Simulation summary

crystal	space group	case	theory	Br vibrational energy ħω (lowest of three modes, frozen host lattice) [meV]	Br vibrational energy ħω (middle of three modes, frozen host lattice) [meV]	energy of the highest of the three local vibrational modes of Br in a frozen host lattice [meV]
tetragonal AlTiN₂	I4₁/amd	one Br atom captured by the Al monovacancy, Br next to 6 N, 3 Ti and 1 Al, with one Ti shifted from its own site onto an Al site	DFT (r2SCAN)	30	30	36
cubic copper (Cu)	Fm3̄m	Brᵢ defect, secondary low-energy Br kick-out site at Cu, 9-fold Cu coordination, off-site Cu relaxation, 0.53 Å from nearest ideal Cu site	DFT (r2SCAN)	17	18	25